- Ru (P63/mmc), under a constant hydrostatic tension of 2 GPa, in tension along [2-1-10], other stresses relaxed, stress and strain counted from the hydrostatic state: RPBE true stress at 13.8% tensile strain 26.2 GPa, true stress at 15% tensile strain 24.8 GPa
- boron phosphide (F-43m), extrinsic (extra-plane) stacking fault on (111): LDA on r²SCAN geometries (remark: not checked against measurements) planar fault energy 7.3 mJ/m²
- arsenic–palladium neutral-atom pair in isolation, zero of energy at infinitely separated atoms, lowest electronic state obtained: scalar-relativistic MP2 (remark: not checked against measurements) two-body interaction energy at 1.6 Å separation 6.624 eV, two-body interaction energy at 1.8 Å separation 0.465 eV, two-body interaction energy at 2 Å separation -1.446 eV, two-body interaction energy at 2.2 Å separation -1.679 eV
- potarite (PdHg) (P4/mmm), DFT-r2SCAN optimised crystal structure: r²SCAN + spin-orbit coupling ballistic-limit conductance per cross-sectional area, current crossing the (001) plane 0.747 ×10¹⁵ S/m², ballistic-limit conductance per cross-sectional area, current crossing the (100) plane 0.571 ×10¹⁵ S/m², ballistic-limit conductance per cross-sectional area, current crossing the (110) plane 0.479 ×10¹⁵ S/m², ballistic-limit conductance per cross-sectional area, current crossing the (101) plane 0.579 ×10¹⁵ S/m², ballistic-limit conductance per cross-sectional area, current crossing the (111) plane 0.565 ×10¹⁵ S/m²
- free-standing (111) slab of polar orthorhombic (Pca21) Hf0.5Zr0.5O2 with 3 cation layers, P ∥ c, alternating Hf/Zr planes, 4 H2O(ads) per face and 1 H⁺ moved (P+ face → P− face) per 45 Å²: r²SCAN+rVV10 (remark: not checked against measurements) mean metal–OH distance for OH bonded to 2 metal atoms at the positive polar face 2.20 Å, average net Bader charge of 2-fold cation-coordinated OH at the positive polar surface -0.70 e, average length of the bond from H2O to its 1 coordinating metal ion at the positive polar termination 2.30 Å, average Bader charge qB of H2O attached to 1 cation on the positively polarised face -0.01 e
- the reaction SiH3F* → SiH2F* + H* on Rh(111): r²SCAN+rVV10//rev-vdW-DF2 (remark: the same calculation in rev-vdW-DF2 missed its lab check; it probably has a faster way to split; no saddle was found on the path; the slab's lower magnetic state isn't used; a reactant or product has no intact minimum; further bonds break past the saddle) Ea,app along the proposed path (gas-phase reactant as reference) -0.19 eV
- low-density amorphous InGaZnO4 (5.53 g/cm³), O atom (bonded to 2 In and 2 Zn; 3.62 Å from the defect) at interstitial H (charge -1; as a hydroxyl; nearest metals Zn at 2.4 Å, Zn at 2.6 Å, In at 2.8 Å, Zn at 3.2 Å and In at 3.3 Å): r2SCAN (remark: not checked against measurements; a learned potential made the glass; metals trap two of the electrons, and in HSE06 such forms are almost never as stable as charge +1; without the cell's charged background, about 0.2 eV higher per unit of positive charge; with the core hole its sign may differ) initial-state O 1s core-level binding energy shift relative to the O average in the defect-free film 0.23 eV, initial-state oxygen 1s core-electron binding energy minus that of the same atom without the defect 0.01 eV
- TiN(001)/amorphous SiO2/TiN(001) with an excess of 1.7 O atoms nm⁻², O atom (bonded to 2 Si at 1.64 to 1.68 Å and 1 Ti at 2.49 Å; 2.4 Å into the amorphous SiO2 from the electrode's outer plane) in a stack: LAK ΔSCF on r²SCAN geometries (remark: atoms' shifts narrowly missed their lab check; one small model of the interface; the shift's zero is unsure by a few tenths of an eV) ΔBE(O 1s) vs. the mean in amorphous SiO2 at 3–5.5 Å from the metal 0.72 eV
- gas-phase reaction Ga(OtBu)3 + HF → GaF(OtBu)2 + tBuOH: transition-state theory on ωB97M(2)//ωB97M-V (remark: not checked against measurements; the saddle lies below the separated products; the reactants first form a complex; the barrier from the reactants' complex may be much higher) log10(k′/s⁻¹), with k′ the pseudo-first-order rate constant at 100 Pa co-reactant and 400 °C 6.3
- rutile TiO2 with 2 B for Ti and 1 O vacancy in 16 formula units, lowest arrangement found, stress-free, space group P1, the ideal rutile cell's axes a ≤ b, single domain at 0 K and fixed strain: LDA (remark: the same calculation in r2SCAN+rVV10 missed its lab check; the cell is polar, so this may be a frozen ferroelectric's response; undoped rutile TiO2 comes out much too soft) smallest principal component of the static permittivity tensor 60.0, median eigenvalue of the static permittivity tensor εs 75.6, largest principal static dielectric constant 80.5
- Ir (Fm-3m), interstitial Br, under 1 bar of Br2, if no compound forms: r2SCAN (remark: not checked against measurements; the small cell strains the interstitial, raising its energy) log₁₀ solubility of Br (Br/host atomic ratio) at 100 °C -154.7, log₁₀ solubility of Br (Br/host atomic ratio) at 400 °C -88.1, log₁₀ solubility of Br (Br/host atomic ratio) at 800 °C -57.2
- amorphous ternary oxide containing indium and gallium in a mole ratio of 1 to 1, O atom (bonded to 2 In and 1 Ga; 3.07 Å from the defect) at interstitial H (charge +1; as a hydroxyl; nearest metals Ga at 2.4 Å, In at 2.7 Å, Ga at 3.0 Å, Ga at 3.0 Å and In at 3.1 Å): LAK on r²SCAN geometries (remark: such values missed their lab check; a learned potential made the glass; the sign means little, as η is near 1) ¹⁷O quadrupolar coupling constant C_Q 2.07 MHz